* Sb2Te3 (antimony telluride), nanosheet: PBE calculated direct gap Eg,dir 0.875 eV
* ordered Mg0.5Zn0.5S0.25Se0.75 in P3m1, -1% biaxial strain parallel to (0001): PBE0@PBE calculated direct gap Eg,dir 3.662 eV
* Cs6OI4 in R-3c: PBE calculated direct gap Eg,dir 1.869 eV
* CuPt-ordered Ga0.5Al0.5As: PBEsol calculated direct gap Eg,dir 0.813 eV
* ordered RuGe0.25Si0.75 in R3, +3.6% biaxial strain parallel to (11-20): r2SCAN0 (remark: doubtful: the step to a band edge, which was taken from another method's bands, may not hold here) calculated direct gap Eg,dir 1.206 eV
* SnSe, sheet, +1.2% biaxial strain in its plane: PBE calculated direct gap Eg,dir 1.044 eV
* yttrium indium nitride (Y2InN3) in P-3m1: r2SCAN calculated direct gap Eg,dir 2.361 eV
* ScAlO3 (scandium aluminate) in R-3c, at p = 2 GPa: WC calculated direct gap Eg,dir 3.959 eV